Computed values

According to HSE06-D3(BJ)//r2SCAN+rVV10, the reaction MoHOBr2* + H2 → MoH2Br2(OH)* on Si(100)-(2×1), with one H on each dimer atom, carrying the product of MoO2Br2 → MoOBr2(H)* + O* (with what it took from the surface in brackets) (1.18 nm² cell) (remark: not checked against measurements; a higher saddle may lie on the way) has a reaction barrier from the adsorbed state of 1.53 eV and a transition-state energy relative to the separated reactants of 1.44 eV.
At the rev-vdW-DF2//r2SCAN+rVV10 level, the ligand transfer F* + Si(CH3)4 → CH3* + SiF(CH3)3, which hands CH3 to a top Al atom (originally bonded to 2 O and 2 F) on fluorinated α-Al2O3(0001), with 10.2 F per nm² (1.37 nm² cell) (remark: r2SCAN+rVV10 missed its lab check on barriers; a higher saddle may lie on the way; the starting site has a lower form) shows an energy barrier from the adsorbed state of 1.00 eV, a transition-state energy relative to the separated reactants of 0.78 eV, a reverse barrier from the adsorbed products of 1.35 eV and an effective barrier including desorption, defined as the largest rise from any state to a later state of 1.00 eV.
At the HSE06-D3(BJ)//r2SCAN+rVV10 with a CCSD(T) cluster correction level, the etch step (*O)2SiF2 + HCl(g) → (*O)SiClF2 + *OH (HCl breaking the Si-O back bond; once the site has reacted with 1 HF) on α-cristobalite SiO2(101) with 4.9 F per nm² (1.63 nm² cell) (remark: r2SCAN+rVV10 missed its lab check on barriers) shows an activation energy E_a with respect to the adsorbed reactant state of 1.70 eV, a transition-state energy relative to the separated reactants of 1.52 eV, a reverse barrier height of 1.03 eV and an overall activation barrier ΔE‡ (largest uphill difference between any state and a subsequent one) of 1.70 eV.
At the RPBE//r2SCAN+rVV10 level, the reaction SiH3CH3(g) → SiH2CH3* + H* (dissociative adsorption) at the two atoms of one dimer (bare Ge and bare Ge) on 2×1-reconstructed clean Ge(001) (surface supercell of 2.56 nm²) (remark: r2SCAN+rVV10 missed its lab check on barriers) shows an energy barrier measured from the adsorbed state of 0.50 eV, a transition-state energy relative to the separated reactants of 0.77 eV, an activation energy of the reverse reaction of 1.56 eV and an E_a,overall (largest energy increase from any state to a later one) of 0.77 eV.
At the r2SCAN+rVV10 level, the reaction SiH2Cl* → SiH2* + Cl* (decomposition of an adsorbed fragment; the group's Cl moves to a surface Ge atom that is three or more bonds from its site, and its Si atom bonds to a surface Ge atom that is two bonds from its site) at the two atoms of one dimer (Ge-SiH2Cl and Ge-Cl) on otherwise clean Si(001)-2×1, with its top layer of Ge (2.36 nm² cell) (remark: this method missed its lab check on barriers; a state with two lone dangling bonds may have a lower, spin-polarized form) shows an activation energy barrier (E_a) of 0.87 eV and an activation energy of the reverse reaction of 0.57 eV.
According to r2SCAN+rVV10, the reaction MoF6 → MoF5* + F* (with one of the surface's O pulled off it and onto the Mo in the product's settled form) on amorphous HfO₂ with a surface F density of 6.7 nm⁻² (supercell area of 1.19 nm²) (remark: this method missed its lab check on barriers; includes a rearrangement of the surface; one patch of a glass that a learned potential made; the slab has a lower form) has a reaction barrier from the adsorbed state of 0.12 eV.
According to optB88-vdW//r2SCAN+rVV10, the reaction CoCp2 → Co(C5H5)* + C5H5* (CoCp2 = bis(cyclopentadienyl)cobalt) on clean Co(0001) (supercell area of 0.84 nm²) (remark: r2SCAN+rVV10 missed its lab check on barriers; crowded by its periodic images; from a constrained structure, not a true saddle; the adsorbed molecule has a nearly broken bond) has a reaction barrier from the adsorbed state of 0.55 eV.
At the optB88-vdW//r2SCAN+rVV10 level, the reaction HfCpCl3 → Hf(C5H5)Cl2* + Cl* (HfCpCl3 = trichloro(cyclopentadienyl)hafnium) on bare TiN(100) (1.16 nm² cell) (remark: r2SCAN+rVV10 missed its lab check on barriers) shows a reaction barrier from the adsorbed state of 0.49 eV and a transition-state energy relative to the separated reactants of -1.94 eV.
According to HSE06-D3(BJ)//r2SCAN+rVV10, the reaction N-H* + Ru(dmpd)2 → N-Ru(dmpd)* + Hdmpd (Ru(dmpd)2 = bis(2,4-dimethylpentadienyl)ruthenium) on a-Si₃N₄ with 4.3 NH₂/nm² and 4.3 NH/nm² (supercell area of 1.16 nm²) (remark: r2SCAN+rVV10 missed its lab check on barriers; its edge-sharing tetrahedra may be unusually reactive; one patch of a glass that a learned potential made; the slab has a lower form) has a reaction barrier from the adsorbed state of 1.28 eV and a transition-state energy relative to the separated reactants of 0.27 eV.